Simulation summary

Calculations on Al on Hf's site in a stack of amorphous HfO2 between TiN(001) electrodes with 5.2 more O per nm² (5.6 Å from the electrode's outer plane at interface 1, in the amorphous HfO2, at a site bonded to 7 O, 8.6×10¹³ per cm²) with DFT (r2SCAN) (remark: one site in one model; includes a wider rearrangement of the stack; not checked against measurements) yield a formation energy at the electrode's Fermi level, against fcc Al and hcp Hf of 2.49 eV.